Simulation summary

Li1 Na1 Te1 (100) (P4/nmm, tetragonal), 9.0 Å thick by r²SCAN → computed bandgap energy 2.6 eV
Ag1 Ba1 Ge2 Mg1 (100) (I-4m2, tetragonal), 9.0 Å thick by PET-OMAD-S (machine-learned potential) → γ$_{surf}$ 0.8 J/m²
S5 Te1 Zr3 (R3, rhombohedral) by PET-OMat-S+D3(BJ) (machine-learned potential) → volume per atom 23 Å3/atom
As1 Ba2 O6 Sc1 (Fm-3m, cubic), tin-for-arsenic substitution (SnAs), site fraction 1/4 by r²SCAN → a-axis lattice constant 8.094 angstrom, mean distance between the dopant and its 6 nearest neighbours 2.044 angstrom, change in cell volume per atom 3.369 %
Ag2 Al7 Ca3 (R-3m, rhombohedral), neutral missing calcium atom (VCa) (16-fold site), 48-atom cell, μ$_{i}$ = μ$_{i}$(pure element) by HSE06 (remark: doubtful: it includes the strain energy of another functional's geometry) → E$_{f}$ 2.4 eV
Br5 Cl1 K2 S1 (I4mm, tetragonal) by GGA-PBEsol → average ε$_{∞}$ 5.097, isotropically averaged refractive index n(λ → ∞) 2.258
Cd1 Na2 O4 Ti1 (I-4, tetragonal) by GGA-PBEsol → hole effective mass m$_{h}$* harmonically averaged over directions 2.743 m₀, G$_{H}$ 21.19 GPa, Hill-averaged Young's modulus 57.32 GPa, C11 89.24 GPa, C12 49.35 GPa
Al2 La3 Sn2 (100) (Immm, orthorhombic), 6.6 Å thick by HSE06 → computed bandgap energy 0.0 eV
Pd (R-3m), (0001) surface, 6.8 Å film by HSE06 → N(E) within ~0.2 eV of E$_{F}$ 1.141 states/eV per atom
MgScGa (P31m), Sn substituting for Ga (next to 6 Mg and 3 Sc), 1 in 9 by MS0 → N(E) within ~0.4 eV of E$_{F}$ 0.509 states/eV per atom
Ca5MnP4 (Cm), neutral Ca vacancy (site 5 of 5), 30-atom cell, from the pure elements by HSE06 (remark: not the ground state; doubtful: it includes the strain energy of another functional's geometry) → E$_{f}$ 4.0 eV
Ba1 Mg2 Si2 (I4/mmm, tetragonal), lanthanum-for-barium substitution (LaBa), site fraction 1/5 by r2SCAN+SOC → ΔE$_{sub}$ -0.2 eV
Al3 As1 Ga1 P3 (Amm2, orthorhombic), neutral gallium antisite on the arsenic site (GaAs), 32-atom cell, μ$_{i}$ = μ$_{i}$(pure element) by GGA-PBEsol → E$_{f}$ 2.7 eV
Hg6SSe5 (Cm), neutral Hg vacancy (site 2 of 6), 24-atom cell, from the pure elements by r²SCAN (remark: doubtful: it includes the strain energy of another functional's geometry) → E$_{f}$ 1.8 eV
Mg2Sc2Co (I4/mmm) by HSE06 → total magnetic moment per atom 0.2 μ_B/atom
aluminium sulphide (R-3, rhombohedral), neutral missing sulfur atom (VS), 70-atom supercell, Al-rich conditions by r2SCAN+D3(BJ)-ATM (remark: doubtful: it includes the strain energy of another functional's geometry) → E$_{f}$ 2.2 eV